Computed values

[DFT-HSE06] tetragonal Ca₂Pd₃Sb₄ (space group I4/mmm), r2SCAN structure: ρ₀λ product along a (constant mean free path approximation) = 14.4 ×10⁻¹⁶ Ω m², resistivity–mean free path product for transport along c, constant-λ approximation = 111 ×10⁻¹⁶ Ω m², ρλ (constant λ, from direction-averaged σ) = 20.3 ×10⁻¹⁶ Ω m²